Computed values

Calculations on a neutral Ru vacancy in LiSc2RuO6 [P21/c] (40-atom cell, from the pure elements) with DFT (PBEsol) (remark: not the ground state) yield a formation enthalpy of 6.25 eV.
With HSE06 hybrid DFT, we obtain for the (100) ordered HgS₀.₄Te₀.₆ surface [#119] (thickness t = 4.4 Å) (remark: doubtful: the cells may differ in a second way, such as a distortion that only some of them made, so their differences needn't come from the stated change) an electron affinity (EA) of 3.90 eV.
Calculations on VMo₄ [#12] with MACE-MPA-0 (machine-learned potential) yield a B_0 of 296 GPa.
Calculations on a neutral vacant rhodium site in MgLaRh₄ [#216] (24-site supercell) with r2SCAN meta-GGA yield a mean outward displacement of first-shell atoms from the defect site of 0.037 Å and a maximum change in position of a host atom of 0.168 Å.
With r2SCAN meta-GGA, we obtain for Sb substituting for Cu in CuBC4N4 [P-43m] (1 in 4) an energy of substitution of 3.28 eV.
Calculations on an isolated sheet of Zr₂PS₂ [#166] (1 layer thick) with DFT-LDA yield a work function Φ of 5.69 eV.
With r²SCAN+rVV10, we obtain for magnesium on the silicon site in copper(II) metasilicate [#51] (sublattice concentration 1/8) (remark: not the ground state) a lattice parameter a of 8.278 Å, a lattice constant b of 2.848 Å, a lattice parameter c of 4.696 Å, an average of the 4 shortest interatomic distances from the doping site of 1.926 Å and a relative change in mean atomic volume of -1.184 %.
With r2SCAN meta-GGA, we obtain for the (101̄1) ilmenite-type zinc metatitanate surface [#148] (thickness t = 12.5 Å) an ionization energy of 6.95 eV.
Calculations on the (112̄0) YGa₃Al₂ surface [#164] (thickness t = 11.3 Å) with r²SCAN+SOC yield a work function Φ of 4.10 eV.
Calculations on Sn2Si5 [C2/m] with TASK yield a theoretical width of the largest electronic gap close to E_F of 0.608 eV and a theoretical HOMO-LUMO gap of 0.608 eV.
Calculations on the (100) CsPb₂Cl₅ surface [#71] (thickness t = 10.8 Å) with HSEsol yield an ionization energy of 6.79 eV.
With HISS, we obtain for the (110) MgTaRuIr surface [#216] (thickness t = 15.4 Å) a theoretical E_g of 0.00 eV.
With r2SCAN meta-GGA, we obtain for a neutral vacant oxygen site (3-fold site) in PdAgO₂ [#12] (24-site supercell) a mean outward displacement of first-shell atoms from the defect site of -0.227 Å and a maximum change in position of a host atom of 0.538 Å.
With DFT (PBEsol), we obtain for a (110) surface slab of Fe₅WSi₄ (film thickness ~8 Å, plane indexed on the ordered lattice) an average DOS within approximately ±0.2 eV of the Fermi level of 0.845 states/eV per atom.
With r2SCAN meta-GGA, we obtain for CoRu₃Ni₂Ga₆ [#107] (remark: doubtful: it includes the strain energy of another functional's geometry) a heat of formation of -0.34 eV/atom.
Calculations on SrRuTeO₆ [#149] with r²SCAN+rVV10 yield a V/N of 14.0 Å³ per atom.